Computed values

Within an NMR calculation (GIPAW in r²SCAN-L), Be2PH (space group Pm) is found to have a largest span Ω of the ³¹P shielding tensor of 303 ppm.